Computed values

When the ligand transfer F* + Ti(NMe2)4 → NMe2* + TiF(NMe2)3, which hands NMe2 to a top Hf atom (originally bonded to 6 F) on (100)-oriented HfF4 surface (A = 1.52 nm² per surface cell) is calculated with ωB97M-V//r2SCAN+rVV10 (remark: r2SCAN+rVV10 missed its lab check on barriers; a higher saddle may lie on the way; a lower path may exist; a more strongly bound state lies off this path), the overall energy barrier, desorption included (largest energy rise from any state to any later state) is 1.50 eV.